Computed values

* Ni2SeBr2 (P-3m1), transition: Néel: r2SCAN+rVV10 fit to orders, mean field T_N^MF (total-energy mapping) 865 K
* FeBi2Se4 (C2/m): DFT (r2SCAN) ΔEf -0.37 eV per atom